r2SCAN+rVV10 gives C16H12BF4FeNO2 (space group P-1, no. 2) a closest H–C contact distance of 1.08 Å, a closest C–O contact distance of 1.15 Å, a closest N–C contact distance of 1.34 Å, a shortest C–C distance of 1.37 Å, a closest B–F contact distance of 1.40 Å and a closest Fe–C contact distance of 1.74 Å. DFT (r2SCAN) predicts that Cr2Ga3N3V4 (space group C2/c, no. 15) has a closest V–N contact distance of 1.98 Å, a closest Cr–N contact distance of 2.04 Å and a closest Cr–Ga contact distance of 2.64 Å. r2SCAN+U predicts that O10Rb4U3 (space group Cmmm, no. 65) has a closest U–O contact distance of 1.95 Å and a closest Rb–O contact distance of 2.87 Å. DFT (r2SCAN) gives D03 AlV3 a closest V–Al contact distance of 2.64 Å and a shortest V–V distance of 2.64 Å. r2SCAN+rVV10 gives TlReBr6 (space group C2/c) a closest Re–Br contact distance of 2.47 Å and a closest Tl–Br contact distance of 3.25 Å. DFT (r2SCAN) predicts that As5La3O12 (space group I-43m, no. 217) has a closest As–O contact distance of 1.75 Å and a closest La–O contact distance of 2.37 Å. DFT (r2SCAN) predicts that Ta5W (space group C2/m, no. 12) has a closest Ta–W contact distance of 2.78 Å and a shortest Ta–Ta distance of 2.83 Å. r2SCAN+U gives Rb4NaNi3F12 (space group Im-3m) a closest Ni–F contact distance of 1.88 Å, a closest Na–F contact distance of 2.23 Å and a closest Rb–F contact distance of 2.91 Å. DFT (r2SCAN) gives AlTa5W4 (space group P4/mmm, no. 123) a closest Ta–W contact distance of 2.74 Å and a closest Ta–Al contact distance of 2.79 Å. r2SCAN+rVV10 gives BeCsSe3Y (space group Cmcm, no. 63) a closest Be–Se contact distance of 2.23 Å, a closest Y–Se contact distance of 2.80 Å and a closest Cs–Se contact distance of 3.60 Å. r2SCAN+rVV10 gives Ta2PtS5 (space group Cmcm) a closest Pt–S contact distance of 2.37 Å and a closest Ta–S contact distance of 2.46 Å. DFT (r2SCAN) predicts that La3Ir4Ga7 (space group C2/m) has a closest Ir–Ga contact distance of 2.51 Å and a closest La–Ir contact distance of 2.92 Å. DFT (r2SCAN) predicts that GeIr2Li6 (space group R-3m, no. 166) has a closest Ir–Ge contact distance of 2.43 Å and a shortest Li–Li distance of 2.46 Å. r2SCAN+U predicts that CaF5W (space group P21/c, no. 14) has a closest W–F contact distance of 2.03 Å and a closest Ca–F contact distance of 2.20 Å. DFT (r2SCAN) gives MgZnGa3 (space group P21/m) a closest Zn–Ga contact distance of 2.52 Å, a shortest Ga–Ga distance of 2.53 Å and a closest Mg–Zn contact distance of 2.93 Å. DFT (r2SCAN) gives Sc3Pd2Ga9 (space group Immm) a shortest Ga–Ga distance of 2.44 Å, a closest Pd–Ga contact distance of 2.57 Å and a closest Sc–Ga contact distance of 2.96 Å.